Task: estimate the HSE result for F on O's site next to Zn on Al's site in alpha-Al2O3 (R-3c) (charge +1, spin 1/2, about C1 symmetry, nucleus: Zn with 4 O at 1.88 to 2.17 Å, part of the defect, 2.4 Å from the atom with the most spin) (remark: the isotropic part lacks core polarization).
Answer: smallest-magnitude principal value of the ⁶⁷Zn hyperfine tensor -14.7 MHz, intermediate-magnitude principal value of the ⁶⁷Zn hyperfine tensor -20.5 MHz and ⁶⁷Zn principal hyperfine coupling constant (largest in magnitude) -27.1 MHz

Q: What does HSE give for a Cr atom occupying a Zn lattice site (Cr$_\text{Zn}$) in wurtzite zinc(II) oxide (charge +1, spin 3/2, about Cs symmetry, nucleus: Zn with 4 O at 1.96 to 2.04 Å, 3.28 Å from the atom with the most spin, mean of 3 alike) (remark: the isotropic part lacks core polarization)?
A: The smallest-magnitude principal value of the ⁶⁷Zn hyperfine tensor is 2.00 MHz, the intermediate-magnitude principal value of the ⁶⁷Zn hyperfine tensor is 2.03 MHz and the ⁶⁷Zn principal hyperfine coupling constant (largest in magnitude) is 2.57 MHz.

Task: estimate the HSE result for Ca on Ga's site next to Zn on Ga's site in beta-Ga2O3 (C2/m) (charge -1, spin 1/2, on the Ga site with 4 O at a mean 1.84 Å and the Ga site with 6 O at a mean 2.00 Å, about C1 symmetry, nucleus: Zn with 4 O at 1.88 to 1.97 Å, part of the defect, 1.97 Å from the atom with the most spin) (remark: the isotropic part lacks core polarization).
Answer: smallest-magnitude principal value of the ⁶⁷Zn hyperfine tensor -11.7 MHz, intermediate-magnitude principal value of the ⁶⁷Zn hyperfine tensor -12.6 MHz and ⁶⁷Zn principal hyperfine coupling constant (largest in magnitude) -17.2 MHz

Task: estimate the HSE result for the Li-Zn pair (Li$_\text{Ga}$–Zn$_\text{Ga}$) in wurtzite gallium(III) nitride (P6$_3$mc) (charge -1, spin 1, about Cs symmetry, nucleus: Zn with 4 N at 2.00 to 2.03 Å, part of the defect, 3.29 Å from the atom with the most spin) (remark: the isotropic part lacks core polarization).
Answer: smallest-magnitude principal value of the ⁶⁷Zn hyperfine tensor -9.26 MHz, intermediate-magnitude principal value of the ⁶⁷Zn hyperfine tensor -11.6 MHz and ⁶⁷Zn principal hyperfine coupling constant (largest in magnitude) -15.6 MHz